{"compound": "amorphous HfO2 on amorphous In2O3", "system": "O atom (bonded to 2 In at 2.11 to 2.16 Å and 2 Hf at 2.20 to 2.25 Å; 2.4 Å from the defect's centre; 0.2 Å into the amorphous In2O3 from the interface) at an O vacancy (charge 0; 1.3 Å into the amorphous In2O3 from the interface) in a stack", "method": "PBEsol ΔSCF on HSE06 geometries", "remark": "atoms' shifts narrowly missed their lab check; one small model of the interface", "core-level O 1s binding-energy shift (relative to the same atom without the defect) [eV]": 0.24, "initial-state part of the O 1s shift (relative to the same atom without the defect) [eV]": 0.41, "final-state (screening) part of the O 1s shift (relative to the same atom without the defect) [eV]": -0.17}